At the DFT-PBEsol level, the band of the bend of SiH bonded to two Cl and Si (the lower in wavenumber of 2 such; one mode per cell) at the reacting site after the step SiH2Cl2(g) → SiHCl2* + H* (at the two atoms of one dimer (bare Si and bare Si)) on clean Si(001)-2×1 (2.4 nm² cell) (remark: not checked against measurements; the product may have lower forms; rough, from few k-points) shows an in-plane IR intensity per cell (x + y) of 87 km/mol. According to DFT-PBEsol, the band of the bend of OH bonded to Hf and Zr (mixed with the Hf-O stretch of OH bonded to Hf and Zr; the 3rd highest in wavenumber of 3 such; one mode per cell) at the reacting site after the step O-H* + HfCl4 → O-HfCl3* + HCl on hydroxylated monoclinic ZrO2(-111), with 4.5 bridging OH per nm² (1.3 nm² cell) (remark: not checked against measurements; the product may have lower forms) has a surface-normal component of the infrared intensity per cell of 29 km/mol. According to r2SCAN+rVV10, the band of the Si-O stretch of OH bonded to Si (mixed with the bend of OH bonded to Si; one mode per cell) at the reacting site after the step Hf-O-H* + SiH3(NiPr2) → Hf-O-SiH3* + HNiPr2 (earlier: HfCl4 binds at O-H and loses Cl as HCl, then H2O replaces the grafted group's Cl with OH, releasing HCl (three times)) on α-cristobalite SiO2(101) with 4.9 single silanols per nm² (1.6 nm² cell) (remark: not checked against measurements; the product may have lower forms) has a surface-normal component of the infrared intensity per cell of 27 km/mol. According to DFT-PBEsol, the band of the bend of NH bonded to three Al (the lower in wavenumber of 2 such; 2 modes per cell) at the reacting site before the step N-H* + SiMe3(NMe2) → N-SiMe3* + HNMe2 on AlN(10-10) slab with a single H adsorbed on every top-layer N and a single NH2 on every top-layer Al (computational cell 0.9 nm² in area) (remark: not checked against measurements) has a surface-normal component of the infrared intensity per cell of 0.0 km/mol. According to DFT-PBEsol, the band of the wag of PH2 bonded to P (one mode per cell) at the reacting site after the step PH3(g) + H* → PH2* + H2(g) (at a surface P atom; with one H on each dimer) on H-covered In0.5Ga0.5P(001)-2×2 (computational cell 1.3 nm² in area) (remark: not checked against measurements; the product may have lower forms) has a surface-normal component of the infrared intensity per cell of 0.8 km/mol. According to r2SCAN+rVV10, the band of the N-H stretch of weakly hydrogen-bonded NH bonded to two Si (9 modes per cell) on (0001) face of beta-Si3N4 carrying 6.0 NH2 sites and 6.0 NH sites per nm² (computational cell 1.5 nm² in area) (remark: not checked against measurements) has a surface-normal component of the infrared intensity per cell of 100 km/mol. According to DFT-PBEsol, the band of the antisymmetric Ge-H stretch of GeH3 bonded to Si (4 modes per cell) at the reacting site after the step Ge2H6(g) → GeH3* + GeH3* (at the two atoms of one dimer (bare Si and bare Si)) on Si0.25Ge0.75(001) slab with 2×1 reconstruction and H passivation of the remaining surface sites (computational cell 2.5 nm² in area) (remark: not checked against measurements; the product may have lower forms) has a surface-normal component of the infrared intensity per cell of 21 km/mol. At the DFT-PBEsol level, the band of the Ga-H stretch of GaH bonded to three N (one mode per cell) at the reacting site before the step H* + H* → H2(g) (at two bonded surface atoms (Ga-H and N-H)) on otherwise clean GaN(10-10) (computational cell 1.3 nm² in area) (remark: not checked against measurements; rough, from few k-points) shows an in-plane IR intensity per cell (x + y) of 15 km/mol.